DFT results

crystal	system	theory	remark	result
Li-Nb co-doped wurtzite GaN with 16.7% Li and 16.7% Nb on the cation sites	relaxed lattice parameters and positions (zero stress), one Ga<sub>32</sub>Li<sub>8</sub>Nb<sub>8</sub>N<sub>48</sub> SQS, no configurational averaging	r2SCAN+rVV10	-	mean Bader net atomic charge on gallium 1.65 e; mean Bader net atomic charge on lithium 0.88 e; mean Bader net atomic charge on niobium 2.35 e; mean Bader net atomic charge on nitrogen -1.64 e
AlAs	C replacing Al, charge state q = 0, spin S = 1/2, defect density 1×10²⁰ cm⁻³	HSE06 (partly with r2SCAN force constants) + T-matrix and Boltzmann transport	the same calculation in r2SCAN missed its lab check; leaves out scattering by the defect's spin or reorientation; the change in the bonds probably reaches beyond the atoms calculated; from a small supercell, whose images affect the defect strongly	average phonon-defect relaxation rate 1/τ at 0.5 THz, force-constant change only 0.013 ns⁻¹; average phonon-defect relaxation rate 1/τ at 1 THz, force-constant change only 0.22 ns⁻¹; average phonon-defect relaxation rate 1/τ at 1.5 THz, force-constant change only 1.3 ns⁻¹; average phonon-defect relaxation rate 1/τ at 2 THz, force-constant change only 5.9 ns⁻¹; average phonon-defect relaxation rate 1/τ at 3 THz, force-constant change only 36 ns⁻¹; average phonon-defect relaxation rate 1/τ at 4 THz, force-constant change only 28 ns⁻¹
one extra H2O molecule (intact or dissociated into two OH groups) in amorphous In-Ga-Zn-O (In:Ga:Zn = 3:1:2)	at a site beside a void where it rests at charge 0 as two hydroxyls, with O bonded to Zn at 2.05 Å, In at 2.23 Å, In at 2.36 Å, and O bonded to In at 2.07 Å, In at 2.15 Å, Fermi level at the conduction band minimum, against water vapour	HSE06	a learned potential made the glass; not checked against measurements, and a related check on crystals missed; without dispersion; one site in one model	defect formation energy, q = 0 -0.56 eV
amorphous In-Ga oxide (In:Ga = 2:1)	O atom (bonded to 2 In and 1 Ga; 3.93 Å from the defect) at interstitial H (charge +1; as a hydroxyl; nearest metals In at 2.6 Å, In at 2.6 Å, In at 2.9 Å, In at 3.2 Å and Ga at 3.4 Å)	r2SCAN	not checked against measurements; a learned potential made the glass; without the cell's charged background, about 0.2 eV higher per unit of positive charge; with the core hole its sign may differ	O 1s binding energy shift without final-state effects, relative to the O average in the defect-free film -0.51 eV; initial-state oxygen 1s core-electron binding energy minus that of the same atom without the defect 0.12 eV